DFT results

transition-state theory on rev-vdW-DF2 with r2SCAN+rVV10's prefactor gives an isolated Ga adatom on Cl-passivated Si(111) with one Cl per top-layer Si atom (remark: the same calculation in r2SCAN+rVV10 missed its lab check on barriers) a site-to-site jump frequency per path along the easiest direction at 25 °C of 8.9e+09 s⁻¹, a site-to-site jump frequency per path along the easiest direction at 100 °C of 2.6e+10 s⁻¹ and a site-to-site jump frequency per path along the easiest direction at 250 °C of 8.6e+10 s⁻¹.